With r²SCAN, we obtain for BiGa2AlN4 [I-4] an average volume per atom of 13.1 A^3/atom. Calculations on orthorhombic Cu₂ZnSnS₂Se₂ [Fmm2, no. 42] with BEEF-vdW yield a calculated energy band gap of 0.00 eV.